| formula | symmetry | case | theory | IP [eV] |
|---|---|---|---|---|
| Sn2GeSTe2 (11-20) surface | P3m1, trigonal | 8.4 Å thick layer | HSE06 | 4.87 |
| Sc2AlN3 (001) surface | I4/mmm, tetragonal | 19.6 Å thick layer | RPBE | 2.70 |